Computed values

Q: What does r2SCAN give for a-ScO1.29N0.14/4H-SiC (remark: a learned potential made the glass)?
A: The gate insulator density ρ_ins is 3.59 g/cc and the ion-clamped dielectric constant of the insulator is 4.39.